r2SCAN+rVV10 run on bare Ir(111), Br atom (bonded to Ti, and to Ir of the surface; one of 3 alike) of intact adsorbed TiBr4, coverage 0.98 per nm² finished: bond length Br-Ti = 2.60 Å, bond length Br-Ir (to the surface) = 2.53 Å, height above the adsorbate-free surface's top heavy atom = 2.6 Å